Computed values

crystal, system, theory, remark, log₁₀ of the forward rate constant kf (s⁻¹) at 200 °C, log₁₀ of the forward rate constant kf (s⁻¹) at 300 °C, log₁₀ of the forward rate constant kf (s⁻¹) at 400 °C, "300 °C reverse rate constant per site at unit coverages, log10(k/s⁻¹)"
splitting of surface-bound H2O into surface-bound OH and H on the ruthenium (10-15) surface already carrying 1.8 ethylcyclopentadienyl ligands per square nanometer, surface cell area 1.69 nm², harmonic transition-state theory on RPBE//rev-vdW-DF2, -, 7.4, 8.3, 9.0, 1.0
elementary step CHOH* + * → HCO* + H* on NiAl(100) with Al termination, -, harmonic transition-state theory on rev-vdW-DF2, this method missed its lab check on barriers, 9.7, 10.3, 10.7, -3.8